[r²SCAN] InGaZnO4 (amorphous, low density, 5.53 g/cm³), O atom (bonded to 1 In, 1 Ga and 1 Zn; 3.18 Å from the defect) at an O vacancy holding two H (charge 0; as two H on metals; the missing O was bonded to 3 In and 1 Ga; nearest metals Ga at 1.9 Å, In at 2.3 Å, In at 2.4 Å, In at 2.8 Å and In at 3.6 Å) (remark: such values missed their lab check; a learned potential made the glass; includes a lasting rearrangement of the glass): ¹⁷O quadrupole coupling constant (C_Q) = 4.11 MHz, η (EFG) = 0.58